- indium gallium zinc oxide (space group P2/m), defect pair of N substituting for O and Si substituting for Ga, cation-ordered structure, O site coordinated by 2 Ga + 2 Zn, average distance 2.03 Å, total magnetic moment 0 μB for q = +2 and 1 μB for q = +1, metastable configuration for q = +2: r2SCAN meta-GGA (remark: one charge would lose its carrier to a band; one vibration describes it poorly; such values missed their lab check) effective phonon energy (charge +2, along the +2/+1 configuration coordinate) 32 meV, effective phonon energy (charge +1, along the +2/+1 configuration coordinate) 29 meV
- wurtzite gallium mononitride, defect pair of Al substituting for Ga and Li substituting for Ga, total spin moment of 1 μB in the -1 charge state and 0 μB in the -2 charge state: r2SCAN meta-GGA (remark: such values missed their lab check) effective phonon energy (charge -1, along the -1/-2 configuration coordinate) 30 meV, relaxation energy (charge -2, from the geometry of charge -1) 0.58 eV, Huang Rhys factor (charge -2, from the geometry of charge -1) 11, effective phonon energy (charge -2, along the -1/-2 configuration coordinate) 45 meV, emission width at 0 K (electron capture at charge -1) 0.45 eV